| Formula | Space group | System | Theory | Remark | Result |
|---|---|---|---|---|---|
| oxygen vacancy (V_O) in the vicinity of the Al2SiO5/GaN(0001) interface | - | 5.0 Angstrom into the amorphous Al2SiO5 layer from interface 1, the Ga-face (0001) GaN/Al2SiO5 interface, site bonded to 2 Al, 1 Si | hybrid DFT (HSE06) | one site in one model; this method missed its lab check | isotropic Si-29 hyperfine coupling of the atom with the most spin (charge state +1) -880.6 MHz |
| YAl3N4 | Cm | Re on Al's site, an ordered alloy, on the 2a site with 4 N neighbours at a mean 1.96 Å | DD-RSH-CAM | spin-orbit coupling matters here, and is left out; less sure for a partly filled d or f shell | transition level above valence band (+4/+3) 1.05 eV; transition level below conduction band (+4/+3) 3.21 eV; transition level above valence band (+3/+2) 1.48 eV; transition level below conduction band (+3/+2) 2.78 eV; transition level above valence band (+2/0) 2.78 eV; transition level below conduction band (+2/0) 1.48 eV |
| amorphous Ga-Zn oxide (Ga:Zn = 5:1) | - | Ga atom (bonded to 4 O at 1.83 to 1.89 Å), defect-free, quenched sample 6 | HSE06 on r²SCAN geometries | such values missed their lab check; a learned potential made the glass | quadrupole coupling C_Q of ⁷¹Ga 28.0 MHz |
| aluminum nitride (AlN) | - | N–Y defect pair (N_{i}–Y_{Al}), q = +3 | DFT (r2SCAN) | such values missed their lab check, which had only other elements; an unsure alignment | initial-state Al 2p binding-energy shift from the perfect crystal (one atom 5.3 Å from the defect's centre) 1.80 eV |
| bilayer of GaSe-type Ga2SSe (S-Ga-Ga-Se from the bottom) on GaSe in AbbA BccB stacking | - | sites labeled bottom to top, uppercase for anions and lowercase for cations, strained to the same lattice parameter | r²SCAN+rVV10 | not checked against measurements | valence band maximum relative to the vacuum above (at 0.14 of the way from Γ to K) -5.680 eV; share of the valence band maximum on layer 1 from the bottom 61 %; share of the valence band maximum on layer 2 from the bottom 39 %; conduction band minimum relative to the vacuum above (at Γ) -3.652 eV; share of the conduction band minimum on layer 1 from the bottom 8 %; share of the conduction band minimum on layer 2 from the bottom 92 % |
| magnesia (MgO) | - | H–Na defect pair (H_{i}–Na_{Mg}), charge -1, spin 1/2, about C3v symmetry, nucleus: Na with 1 H at 1.84 Å and 6 O at 2.18 to 2.30 Å, part of the defect, 1.84 Å from the atom with the most spin | DD-PBE0 on HSE06 geometries | this charge is never the stable one | quadrupole coupling eQVzz/h of ²³Na -0.74 MHz; net spin on the atom (in its Voronoi cell) 0.001 electrons |
| dissociation of adsorbed SiH2I2 into SiH2I* and I* on Si-terminated MoSi2(112) (tetragonal phase) bearing 1.8 C6H6 per nm² | - | surface cell area 1.65 nm² | harmonic transition-state theory on RPBE//rev-vdW-DF2 | the reactant is unbound in this method, so this means little | log10 of the forward rate constant in s⁻¹ (200 °C) 9.9; log10 of the forward rate constant in s⁻¹ (300 °C) 10.3; log10 of the forward rate constant in s⁻¹ (400 °C) 10.6 |
| a-Zn2SiO4 | - | reaction Zn-O + CH3OH → Zn-OCH3 + H-O of one molecule with one Zn-O bond, typical site, 2.01 Å Zn–O bond between the attacked Zn (bonded to 4 O) and the leaving O (bonded to 1 Si and 3 Zn, at 95°, 123° and 135° to the bond), product side | r²SCAN+rVV10 | a learned potential made the glass; other bonds change too | Bader charge of the attacked Zn 1.32 e; Bader charge of the leaving O -1.50 e; Bader charge of the molecule's O -1.20 e; Bader charge of the transferred H 0.68 e |
| Ca-Hf co-doped h-BN-like GaN (16.7% Ca, 16.7% Hf of cation sites), constrained to be planar | - | in-plane cell vectors of the wurtzite phase's (0001) plane scaled by -2% biaxial strain, one special quasi-random Ga32Ca8Hf8N48 cell | r²SCAN+rVV10 | - | effective coordination number of N 3.0; mean bond length of N 1.907 Å |
| the reaction Ta(CH3)2(NH)Cl2* → Ta(CH3)2NCl2* + H* on N-terminated ε-TaN(10-11) | - | - | rev-vdW-DF2 | the barrier may be far too high, as the path may not begin at the reactant's lowest pose | zero-point correction to the forward barrier -0.22 eV |
| HfZrO4 | Pc | F on O's site next to Y on Zr's site, polar orthorhombic phase, Hf and Zr in alternate (001) planes, charge +1, spin 1/2, on the O site with 1 Hf and 2 Zr at a mean 2.11 Å, about C1 symmetry, nucleus: Hf with 7 O at 2.09 to 2.24 Å, 2.12 Å from the atom with the most spin | PBEsol on HSE06 geometries | a lower, rearranged state exists | net spin on the atom (in its Voronoi cell) -0.008 electrons |
| anatase TiO2 co-doped with 2 Mg and 4 Ta on Ti sites per 12 formula units | - | space group P-1, lowest-energy configuration sampled, fully relaxed at zero pressure, a ≤ b in the parent anatase frame | DFT (LDA) | the same calculation in r2SCAN+rVV10 missed its lab check | soft-mode share of the ionic permittivity along c 0.12 |
| non-crystalline Ga-Zn oxide of metal composition Ga:Zn = 2:1 | - | Zn atom (with a share of the trapped electrons; neighbours O at 1.89, 1.98 and 2.48 Å; nearest metal Ga at 2.30 Å; 4.29 Å from the defect) at an O vacancy holding one H (charge -1; as H on metal; the missing O was bonded to 3 Ga; nearest metals Ga at 1.5 Å, Ga at 2.0 Å, Zn at 2.7 Å, Ga at 2.8 Å and Zn at 3.4 Å) | DFT (r2SCAN) | a learned potential made the glass; metals trap two of the electrons | gain of s electrons in the atom's sphere (relative to the same atom without the defect) 0.19 |
| gaseous CoCl2(NH3) | - | name: amminedichlorocobalt | binary-encounter-Bethe (BEB) theory on G0W0 levels//ωB97X-D3(BJ) | not checked against measurements | peak total electron-impact ionization cross section 13.2 Å²; electron energy at the peak of the ionization cross section 81 eV |
| unsaturated bond on a Ge atom bonded to three other Ge atoms, close to the interface of GeO2 on Ge(001) | - | 1.5 Å into the Ge from interface 2, total charge 0, reaction: Ge• + HCl → Ge-Cl + H | r²SCAN+rVV10 | one path at one site in one model; the released atom ends up bonded, not free; an end point may not be fully relaxed; the path dips below its start; the reactants have a lower arrangement; not checked against measurements | energy of the initial state relative to the neutral dangling bond alone and HCl in the gas 0.78 eV |
| monoclinic hafnia | - | Ta–Lu defect pair (TaHf–LuHf), charge -1, spin 1/2, about C1 symmetry, nucleus: Hf with 7 O at 2.06 to 2.25 Å, 3.43 Å from the atom with the most spin | DD-PBE0 on HSE06 geometries | hardly checked against measurements for such a metal; the isotropic part lacks core polarization | isotropic ¹⁷⁷Hf hyperfine coupling a 11.4 MHz; axial ¹⁷⁷Hf hyperfine coupling b (A∥ = a + 2b) 0.30 MHz |